Computed values

| compound | space group | case | method | result |
|---|---|---|---|---|
| K2Au2ZrTe4 | C222 | - | GGA-PBEsol | volume 31 Å³ per atom |
| alpha-V2O5 | Pmmn | Y substituting for V, 1 in 8 | optB88-vdW | total spin moment per cell 0.000 Bohr magnetons; largest atomic spin magnetic moment 0.174 Bohr magnetons |